[HISS] Cd2HgTe3, (100) slab, about 14 Å thick ({11-20} on the underlying hexagonal axes): calculated smallest direct gap = 2.059 eV
[HISS] GaSe2 (P-1), sheet, 1 layer: calculated smallest direct gap = 1.957 eV, hole mass (harmonic mean over directions) = 1.657 m_e
[r2SCAN] WMo2S5Te (Cm), ultrathin sheet, 3 layers (remark: doubtful: the gap is so narrow that the bands may be crossed or inverted): calculated smallest direct gap = 0.277 eV
[PBEsol] In3Ga2PSb4(11-20) surface (R3m), 6.6 Å film: calculated smallest direct gap = 0.411 eV
[HSE06] GeSi3(100) surface (Pmmn), 7.8 Å film, hydrogen-capped: calculated smallest direct gap = 1.835 eV
[HSE06] LaVO4 (I4_1/a): calculated smallest direct gap = 4.915 eV
[rev-vdW-DF2] LuBiO4(001) surface (P2/c), 10.8 Å film: calculated smallest direct gap = 1.065 eV
[HSE06] La2Ta2O5Se2 (I4/mmm), (101) surface, 8.0 Å film: calculated smallest direct gap = 0.561 eV